First-principles data

| Compound | Case | Functional | Remark | Transition level above valence band of 4H-SiC (+2/+1) [eV] | Transition level above valence band of 4H-SiC (+1/0) [eV] |
|---|---|---|---|---|---|
| regular C-C bond with added NH near the interface of SiO2 on the polar faces of 4H-SiC (model 4) | 1.1 Å inside 4H-SiC from interface 1, SiO2/4H-SiC on the (0001) Si face | HISS | one site in one model; a lower structure may be missing; the defect moves or rebonds away from this site; its depth differs with its charge; the same calculation in HSE06 missed its lab check | 0.04 | 0.99 |